Simulation summary

At the r²SCAN level, a neutral Nb-site vacancy in Nb5Ru4Si4 (I4/m, #87) (under Nb-rich growth conditions, 2a site at x = 0, y = 0, z = 0) shows an unrelaxed E_form of 3.87 eV. According to r²SCAN, a neutral Mn-site vacancy in ZnMn2S4 (Fd-3m, #227) (Mn-rich regime) has an unrelaxed E_form of 4.19 eV.